DFT results

With PBE, we obtain for ordered CdS0.5Se0.5 in P3m1, No. 156 (under biaxial strain of -3.6% in the (0001) plane, other dimensions fixed) (remark: without LO-TO splitting) a highest phonon wavenumber at q = 0 (without LO–TO splitting) of 277 cm-1.